Computed values

Calculations on Sc$_2$AgAl$_2$ [P4/mbm, #127] with r2SCAN yield a formation energy of -0.39 eV/atom.
Calculations on La6SbAs5 [C2/m] with r²SCAN+rVV10 yield a formation energy of -1.77 eV/atom.